First-principles data

Within r²SCAN, the Zr_Si–C_O pair in quartz (SiO2) (P3_221, no. 154) (net charge +2 e) is found to have an O Bader charge (one atom, 1.8 Å from the defect center) of -1.29 e, an O Bader charge (one atom, 1.9 Å from the defect center) of -1.38 e, an O Bader charge (one atom, 2.1 Å from the defect center) of -1.37 e, a Si Bader charge (one atom, 2.6 Å from the defect center) of 3.11 e, an O Bader charge (one atom, 2.7 Å from the defect center) of -1.61 e and an average partial charge from Bader analysis of 4 oxygen atoms 3.4 Å away from the defect center of -1.60 e.
Sb_Al in corundum (Al2O3) (net charge +2 e) was studied in r²SCAN, where its average partial charge from Bader analysis of 3 oxygen atoms 1.9 Å away from the defect center equals -1.49 e, its average partial charge from Bader analysis of 3 oxygen atoms 2.0 Å away from the defect center equals -1.53 e, its Al Bader charge (one atom, 2.8 Å from the defect center) equals 2.50 e, its average partial charge from Bader analysis of 3 aluminum atoms 2.9 Å away from the defect center equals 2.51 e, its average partial charge from Bader analysis of 3 oxygen atoms 3.2 Å away from the defect center equals -1.67 e and its average partial charge from Bader analysis of 2 aluminum atoms 3.3 Å away from the defect center equals 2.51 e.
A surface O atom (bonded to H and 3 Hf; 2.5 Å below the adsorbate-free surface's top heavy atom) beside reacted HCOOH (split into CHO2 (on Hf) and H (on O)) on amorphous HfO2 with 6.7 OH per nm² (coverage 0.84 per nm²) was studied in r²SCAN on r²SCAN+rVV10 geometries (remark: one small patch, and a learned potential made the glass; other products may be lower), where its net Bader charge of the oxygen atom in the ground state equals -1.37 e and its Bader charge on core-ionised O, counting the hole's positive charge equals -0.86 e.